First-principles data

DFT-r2SCAN run on tetragonal BaCa₂FGaO₄ (#140), -1% isotropic strain within the (001) plane finished: volume = 14 A^3/atom
DFT-PBEsol run on rhombohedral CaIn₂ (#166) finished: volume = 28 A^3/atom